With DFT-r2SCAN, we obtain for the sphalerite-type CdSe(001) surface (remark: may be polar) a surface energy of 1.52 J/m2.

With DFT-HSE06, we obtain for rhombohedral PbMgO₃ (No. 148) a net moment of 0.00 μB/atom.